Experimentally, TaSi2 (P6222) has a work function of 4.71 eV (298 K).
Q: What does r2SCAN meta-GGA give for the (22-43) C40 tantalum disilicide surface?
A: The work function is 4.47 eV.

Task: estimate the r2SCAN meta-GGA result for the (11-24) TmFe2Al surface in P6_3/mmc.
Answer: work function 3.77 eV

Task: estimate the RPBE result for the (012) Ni3IrSi4 surface in P2_1/m (spin-restricted).
Answer: work function 4.57 eV

Q: What does r2SCAN meta-GGA give for the (211) Fe3Pd surface in Fm-3m?
A: The work function is 4.25 eV.